Na3CoF7 in Cm by r2SCAN+U → Curie Weiss temperature 0.64 K
Ba₃ZnGa₄ in Pmmn by r²SCAN → states at the Fermi level per eV per atom of its element (Ba 5d) 0.44, states at the Fermi level per eV per atom of its element (Zn 3d) 0.005, states at the Fermi level per eV per atom of its element (Ga 4s) 0.027, states at the Fermi level per eV per atom of its element (Ga 4p) 0.31
MgZrGaAl in Pmmm by r²SCAN → interband ε2 (3 eV) 18, interband ε2 (5 eV) 11
Sr3ZnRu2O9 in P-3m1 by r²SCAN → calculated least direct gap 1.36 eV
Sr₂HgO₂At₂ in C2/m by r2SCAN+rVV10 → energy above hull 0.0 meV/atom, density 7.26 g/cm³, formation energy with spin-orbit coupling -1.835 eV/atom
Sr4HfN4 in P-1 by r²SCAN → shear modulus 34.4 GPa, Young's modulus 89.8 GPa, Poisson ratio 0.30, density 5.53 g/cm³, hydrostatic bulk modulus 75.0 GPa, universal anisotropy index 0.73
C₁₄H₁₄N₈S₄ in P2₁/c by r2SCAN+rVV10 shifted to the HSE06 gap → refractive index at 589 nm (along b) 1.95, refractive index at 589 nm (at 51° from a) 1.95, refractive index at 589 nm (at 36° from c) 2.09
Y₄Ni₂SnGe₄ in C2/m by r²SCAN → field gradient Vzz (Ni) -2.08 ×10²¹ V/m², field gradient's asymmetry (Ni) 0.67, quadrupole coupling size (Ni) 8.16 MHz, highest NQR line (Ni) 4.37 MHz, field gradient Vzz (Sn) -19.4 ×10²¹ V/m², field gradient's asymmetry (Sn) 0.27